At the DFT (r2SCAN) level, Cu_Zn in Sr₄Zn (space group I4/mmm) (1 in 5) shows a substitutional energy of 0.61 eV.
At the DFT (r2SCAN) level, Mg substituting for Mn in Ba3Mn2WO9 (space group P-3m1) (1 in 4) shows a substitutional energy of -1.59 eV.
At the r2SCAN+SOC level, Cu_In in NaCl-type InTe (1 in 16) (remark: doubtful: it includes the strain energy of another functional's geometry) shows a substitutional energy of 0.84 eV.
At the N12 level, Hf substituting for Zr (site 2 of 2) in Lu4Zr3O12 (space group P-1) (1 in 6) (remark: doubtful: it includes the strain energy of another functional's geometry) shows a substitutional energy of -0.32 eV.
At the BEEF-vdW level, Bi_Ni in ε-FeSi-type NiSi (1 in 16) (remark: doubtful: it includes the strain energy of another functional's geometry) shows a substitutional energy of 5.43 eV.
At the DFT (r2SCAN) level, Pb_In (site 1 of 6) in ordered In₀.₇₅Al₀.₂₅N (space group P3m1) (1 in 18) shows a substitutional energy of 2.17 eV.
At the rev-vdW-DF2 level, C_N in BaPdN (space group P4₂/mmc) (1 in 8) (remark: doubtful: it includes the strain energy of another functional's geometry) shows a substitutional energy of 1.63 eV.
At the DFT (PBEsol) level, Pt_Co (site 1 of 2) in Ca₃Co₂O₆ (space group R3̄c) (1 in 8) shows a substitutional energy of 1.74 eV.